Q: What does the study of doping limits (r2SCAN, against HSE06's band edges) give for Mg4V2O9 (space group #165)?
A: The n-type doping limit below the conduction-band bottom is 0.04 eV and the p-type doping limit above the valence-band top is 1.72 eV.

Task: estimate the DFT (r2SCAN) result for the (100) surface plane of CaPt3P (space group #129).
Answer: surface energy 1.16 J/m2

Task: estimate the DFT (r2SCAN) result for HgSb2O6 (space group #162).
Answer: energy of the cheapest swap of two unlike atoms 4.87 eV

Q: What does DFT (LDA) give for YZrBi (space group #139) (compare: mixture)?
A: The volume in LDA is 24.82 Å³ per atom, the formation energy in LDA is -0.682 eV per atom and the largest moment on an atom in LDA is 0.00 μB.